Within RPBE on r2SCAN geometries, solute Co atoms in W in Pm-3n (remark: the same calculation in r2SCAN missed its lab check on differences between solutes) is found to have an equilibrium activation energy of diffusion by vacancies, from its most stable site of 6.17 eV.

Within RPBE//r2SCAN+rVV10, the reaction Sn* + Hacac(g) → Sn(acac)* + H* (on O) at a top Sn atom (originally bonded to 5 O) on bare rutile SnO2(110) (1.29 nm² cell) (remark: not checked against measurements; sensitive to the slab's thickness) is found to have a reaction energy of the ligand's uptake of -1.09 eV.